First-principles data

With PBE0-D3(BJ), we obtain for the gas-phase reaction GeCl3(OEt) → GeCl3 + OEt a d_reactant(Ge-O), leaving ligand of 1.736 Å, a Wiberg-Mayer bond order to the leaving group (total) of 0.81, a relaxed stretching force constant of the bond being broken of 432 N/m, a net Bader charge on the leaving group in the reactant of -0.57 e and an electronic dissociation energy to unrelaxed fragments of 362 kJ/mol.